Computed values

low-density a-InGaZnO4 (ρ = 4.75 g/cm³), In atom (bonded to 5 O; to 6 O without the defect; 2.56 Å from the defect) at an O vacancy (charge +2; the missing O was bonded to 3 In and 1 Ga; nearest metals In at 2.4 Å, In at 2.6 Å, Ga at 2.7 Å, In at 3.0 Å and Zn at 3.6 Å) by LAK on r2SCAN geometries (remark: such values missed their lab check, which had only other elements; a learned potential made the glass; the structure isn't a minimum in HSE06; includes a lasting rearrangement of the glass) => ¹¹⁵In quadrupolar coupling constant C_Q 132 MHz